bare Cu(111) slab, surface Cu atom (bonded to 9 Cu, and to C and Al of the adsorbate; 0.2 Å above the adsorbate-free surface's top heavy atom) beside intact adsorbed AlMe3, coverage = 1.14/nm2 | r²SCAN on r²SCAN+rVV10 geometries | Bader atomic charge q(Cu) in the electronic ground state 0.02 e | Bader charge on core-ionised Cu, counting the hole's positive charge 0.56 e